First-principles data

Calculations on LuTaSe4 [P-4m2] with GGA-PBEsol (remark: doubtful) yield a theoretical band gap of 0.00 eV.
With rev-vdW-DF2, we obtain for RuBiCl [P3m1, No. 156] a theoretical band gap of 0.00 eV.
Calculations on ScInAlN<sub>3</sub> [Imm2, No. 44] (-1.5% uniaxial deformation along [001]) with GGA-PBE yield a theoretical band gap of 2.02 eV.
Calculations on ordered NiSe<sub>0.5</sub>S<sub>0.5</sub> [P-6m2, No. 187] (+2% uniaxial deformation along [1-100]) with GGA-PBE yield a theoretical band gap of 0.00 eV.